Simulation summary

Crystal	System	Method	Shortest bond from adsorbate C to surface Cu [Å]	Largest change in C-C bond length on adsorption [Å]	Largest change in C-F bond length on adsorption [Å]
C₂F₄(ads) on clean Cu(111)	molecularly adsorbed at 1.14 per nm²	r2SCAN+rVV10	1.98	0.204	0.104